Computed values

r2SCAN predicts that LaIr2Al2 (P4/nmm) (remark: metallic, and in good metals electrons carry most of the heat) has a bulk over shear modulus of 3.04, a longitudinal sound speed of 4.44 km/s, a transverse sound speed of 2.12 km/s, a mean sound speed of 2.39 km/s, a Debye temperature of 267 K and a minimum lattice thermal conductivity of 0.68 W/(m K).